Calculated properties

- Ge(100)-(2×1):H, one H per surface dimer atom, reaction Ge-H* + SiH3(NiPr2) → Ge-SiH3* + HNiPr2 (ligand exchange on a hydrogen-ended surface), 1.28 nm² cell: ωB97M-V//r2SCAN+rVV10 (remark: not checked against measurements) binding energy before reaction (negative if bound) -0.56 eV, E_rxn (separated products vs. separated reactants) -0.09 eV, reaction energy from separated reactants to adsorbed products, before desorption -0.43 eV, E_des of the gaseous product 0.34 eV